Calculated properties

Within ωB97M-V/SMD//B3LYP-D4 with no outer waters, aqueous [Bi(C2H7O7P2)(H2O)7]²⁺ (dodecahedral, singlet, ligand bound by 1 phosphoryl O, protonated at alcohol O and phosphoryl O ×3; ligand, in any protonation state: 1-hydroxyethane-1,1-diphosphonate) is found to have a WBO for the Bi–phosphoryl O bond of the ligand of 0.35, a minimum bismuth–water Wiberg bond index of 0.18 and a max Wiberg BO for Bi–aqua bonds of 0.27.